Computed values

r2SCAN+rVV10 predicts that the reaction SiMe3(NMe2) → SiMe3* + NMe2* (SiMe3(NMe2) = (dimethylamino)trimethylsilane) on Ru(0001) with a (2×2) overlayer of 0.25 ML O in hcp hollow sites (simulation cell cross-section 1.01 nm²) has a Si-N distance at the transition state (a bond that the reaction breaks) of 2.28 Å and a lower bound on the transition state's imaginary frequency of 74 cm-1.